First-principles data

rev-vdW-DF2 gives the H<sub>2</sub>O/Ir(100) adsorption system a shortest interfacial O–Ir bond, adsorbate O to surface Ir of 2.27 angstrom and a r(O–H) within the adsorbate of 0.98 angstrom.